According to r2SCAN, Zr26PtP27 [Fm-3m] has a ρ_calc of 5.67 g cm⁻³, an energy relative to the most stable decomposition products of 83 meV/atom, a cohesion energy of 5.98 eV/atom and a DOS at the Fermi level of 0.43 per eV per atom. At the r²SCAN+rVV10 level, Sc2SiSe4 [Fd-3m, No. 227] shows a ρ_calc of 4.21 g cm⁻³, an energy relative to the most stable decomposition products of 215 meV/atom and a cohesion energy of 4.73 eV/atom. According to r²SCAN+U+rVV10, Cu2VO3(AsO4) [P-1] has a ρ_calc of 4.36 g cm⁻³ and an energy relative to the most stable decomposition products of 22 meV/atom. At the r²SCAN+rVV10 level, ZrRh3B [Pm-3m] shows a ρ_calc of 9.90 g cm⁻³, an energy relative to the most stable decomposition products of 44 meV/atom, a cohesion energy of 6.74 eV/atom and a DOS at the Fermi level of 0.02 per eV per atom. According to r2SCAN, Ta2B [P-3m1] (no spin) has a ρ_calc of 14.24 g cm⁻³, a cohesion energy of 7.75 eV/atom and a DOS at the Fermi level of 0.726 per eV per atom. Measurements on Ta2B (C16, tetragonal, I4/mcm) find a density of 15.18 g/cm³ (calculated from the unit cell). At the r2SCAN level, AuAlS2 [P3m1, No. 156] shows a ρ_calc of 6.59 g cm⁻³, an energy relative to the most stable decomposition products of 185 meV/atom and a cohesion energy of 3.89 eV/atom. According to r2SCAN, Mn8FeNi9Al18 [C2/m, No. 12] has a ρ_calc of 5.49 g cm⁻³, an energy relative to the most stable decomposition products of 12 meV/atom, a cohesion energy of 4.29 eV/atom and a DOS at the Fermi level of 0.44 per eV per atom. According to PBEsol, Zr3C [R-3m, No. 166] has a ρ_calc of 6.53 g cm⁻³, an energy relative to the most stable decomposition products of 77 meV/atom and a DOS at the Fermi level of 0.98 per eV per atom. At the r2SCAN level, Y3SnTe2 [C2/c, No. 15] shows a ρ_calc of 5.94 g cm⁻³, an energy relative to the most stable decomposition products of -17 meV/atom, a cohesion energy of 4.77 eV/atom and a DOS at the Fermi level of 0.32 per eV per atom. At the r2SCAN level, HfTiAs [I4/mmm] shows a ρ_calc of 9.67 g cm⁻³, an energy relative to the most stable decomposition products of 6 meV/atom, a cohesion energy of 5.63 eV/atom and a DOS at the Fermi level of 0.44 per eV per atom. According to r²SCAN+rVV10, melilite-type Ba2CdGe2O7 has a ρ_calc of 5.20 g cm⁻³, an energy relative to the most stable decomposition products of -6 meV/atom and a cohesion energy of 5.13 eV/atom. At the r2SCAN level, TaSb [P2_13, No. 198] shows a ρ_calc of 12.66 g cm⁻³, an energy relative to the most stable decomposition products of 223 meV/atom, a cohesion energy of 5.23 eV/atom and a DOS at the Fermi level of 0.71 per eV per atom. At the r2SCAN level, Cd2TeSe [P-4m2, No. 115] shows a ρ_calc of 5.61 g cm⁻³, an energy relative to the most stable decomposition products of 15 meV/atom and a cohesion energy of 2.39 eV/atom. At the r²SCAN+rVV10 level, MnSn3Ge8Te12 [Cm, No. 8] shows a ρ_calc of 6.14 g cm⁻³, an energy relative to the most stable decomposition products of 51 meV/atom, a cohesion energy of 3.30 eV/atom and a DOS at the Fermi level of 0.00 per eV per atom. At the r²SCAN+rVV10 level, Ag16Hg7NiSn8Se8S24 [Cm, No. 8] shows a ρ_calc of 5.83 g cm⁻³, an energy relative to the most stable decomposition products of 45 meV/atom, a cohesion energy of 3.16 eV/atom and a DOS at the Fermi level of 0.00 per eV per atom. According to r2SCAN, HeV8C8 [F-43m, No. 216] (no spin) has a ρ_calc of 5.63 g cm⁻³, a cohesion energy of 5.90 eV/atom and a DOS at the Fermi level of 0.487 per eV per atom.